DFT results

Within PBEsol, MnCuO2 (space group I4122) (remark: doubtful: the cell and its end members may not have kept one structure) is found to have an energy of mixing from CuO and MnO in the P42/mmc structure of -68.88 meV/atom.
NbGa (110) (space group No. 141) (7.7 Å thick film) was studied in r2SCAN, where its surface energy equals 1.8 J/m².
Within HSE06+D3, a nanosheet of BiSe2 (space group No. 12) (layer count 3) is found to have a calculated smallest direct gap of 1.561 eV.
Within HSE06, a neutral Zn vacancy (site 2 of 4) in Ta3MoZn8 (space group P3m1) (36-atom cell, from the pure elements) (remark: doubtful: it includes the strain energy of another functional's geometry) is found to have a formation energy of 2.0 eV.
Within HSE06, beta-Pu2O3 is found to have a largest spin moment on one atom of 4.241 μB. In the lab, Pu2O3 (P-3m1) shows an ordered moment of 0.85 μB (β, hexagonal La2O3 type, for Pu).
Within r2SCAN, HfZrAsP (11-20) (space group No. 164) (5.5 Å thick film) is found to have a work function of 4.0 eV.
The (10-10) surface of MgCd3Zn2S6 (space group P31m) (17.9 Å film) was studied in HSE06, where its calculated band gap equals 3.0 eV.
Within PBEsol, an In-for-Al substitution (In_Al) in ScAl2Si (space group No. 123) (1 out of 16) is found to have a substitution energy of 0.4 eV.
Within r2SCAN+D3(BJ), a nanosheet of HfSTe (space group No. 6) (1 ML) (remark: doubtful: the cells may differ in a second way, such as a distortion that only some of them made, so their differences needn't come from the stated change) is found to have a cleavage energy of 0.3 J/m².
An Ag-for-Cu substitution (Ag_Cu) in YCuSTe (space group No. 166) (25% Ag substitution) was studied in HSE06, where its calculated widest gap near the Fermi level equals 2.013 eV and its calculated gap between filled and empty levels equals 2.013 eV.
Within r2SCAN+rVV10, a C-for-P substitution (C_P) (3-fold site) in AlB2N2P (space group No. 156) (12.5% C substitution) is found to have a lattice constant a of 2.647 Å, a lattice constant c of 20.34 Å, a mean distance from the doped site to its 3 nearest neighbours of 1.493 Å and a change in volume per atom of -0.864 %.
Within SCAN+rVV10, NaGeBiTe3 (space group No. 156) is found to have a calculated widest gap near the Fermi level of 1.018 eV and a calculated gap between filled and empty levels of 1.018 eV.
Within SCAN, LiC2HO2 (010) (space group No. 2) (14.1 Å thick film) (remark: doubtful: the result may owe much to the strain of another method's geometry) is found to have a calculated band gap of 3.4 eV.
Within HSE06, a neutral Bi vacancy (V_Bi) in Hf6PtBi (space group No. 200) (32-atom supercell) is found to have a density of states within about 0.4 eV of the Fermi level of 0.661 states/eV per atom.
Within mBEEF, NbMoRuC (space group No. 187) is found to have a density of states within about 0.4 eV of the Fermi level of 0.592 states/eV per atom.
The (110) surface of Al2CS (space group I-42d) (5.3 Å film) was studied in HSE06, where its calculated band gap equals 1.7 eV.
Within PET-MAD-S 1.6 (machine-learned potential), UWC2 (001) (space group No. 62) (16.5 Å thick film) is found to have a surface energy of 2.8 J/m².
S substituting for I (next to 2 Ca and 1 Sr) in a sheet of Sr2CaI6 (1 in 18) was studied in r2SCAN+rVV10, where its net spin moment of the cell equals 1 μB and its largest spin moment on one atom equals 0.602 μB.
Within r2SCAN, a neutral Al interstitial (Al_i) in ordered In0.2Al0.8N (space group No. 44) (50-atom supercell) (remark: doubtful: the result may have an error that comes from the set-up or the analysis) is found to have a largest shift of a host atom of 2.304 Å.
Cr2InCl6 (11-20) (space group No. 162) (12.4 Å thick film) was studied in LDA, where its net magnetic moment equals 0.8 μB per atom.
The (110) surface of MoPd2 (space group Cmcm) (8.3 Å film) was studied in r2SCAN+rVV10 (remark: doubtful: it includes the strain energy of another functional's geometry), where its surface energy equals 3.1 J/m².
Within PBEsol, PdPb2 (100) (space group No. 140) (13.8 Å thick film) is found to have a density of states within about 0.2 eV of the Fermi level of 0.560 states/eV per atom.
Cl substituting for S in WMoSSe3 (space group Pmm2) (1 in 8) was studied in DD-PBE0, where its calculated widest gap near the Fermi level equals 0.512 eV, its net spin moment of the cell equals 1 μB and its largest spin moment on one atom equals 0.433 μB.
Ba2CaZn11 (space group No. 71) was studied in r2SCAN (remark: doubtful: the cells may differ in a second way, such as a distortion that only some of them made, so their differences needn't come from the stated change), where its density of states within about 0.4 eV of the Fermi level equals 0.432 states/eV per atom, its shear modulus (Hill average) equals 20.39 GPa and its Young's modulus (Hill average) equals 52.90 GPa.
Within r2SCAN, La2AuCu (space group No. 31) is found to have a lattice constant a of 4.758 Å, a lattice constant b of 7.646 Å, a lattice constant c of 5.802 Å, a density of 8.470 g/cm³, a mean distance to the nearest neighbour of 2.957 Å and a shortest distance between two atoms of 2.843 Å.
Tl2RuCl2Br4 (110) (space group No. 12) (11.3 Å thick film) was studied in PBEsol, where its work function equals 5.8 eV.
A neutral S vacancy (V_S) (next to 2 Nb and 1 Ta) in Ta2NbMoS8 (space group No. 25) (24-atom supercell, elemental reference states) was studied in r2SCAN+D3(BJ), where its formation energy equals 2.8 eV.
Within GAM, neutral antisite Mo on the Ni sublattice (Mo_Ni) (next to 2 Mo and 10 Ni) in MoNi8 (space group No. 139) (27-atom cell, Mo-rich growth conditions) (remark: doubtful: it includes the strain energy of another functional's geometry) is found to have a formation energy of 1.0 eV.
Within HSE03, Cr4Al (110) (space group No. 87) (13.6 Å thick film) is found to have a work function of 4.0 eV.
Within r2SCAN+D4, the (100) surface of BaMgO2 (space group P4/nmm) (11.8 Å film) is found to have an electron affinity of 0.9 eV.
Within PBEsol+DMFT, a Zn-for-Mg substitution (Zn_Mg) (site 2 of 5) in Mg15Mn (space group No. 187) (1 out of 30) is found to have a largest lasting moment of a d shell in the paramagnet of 3.328 μB and a largest instantaneous moment of a d shell of 3.443 μB.
Within r2SCAN, Au3Ag4 (010) (space group No. 71) (8.2 Å thick film) is found to have a work function of 4.5 eV.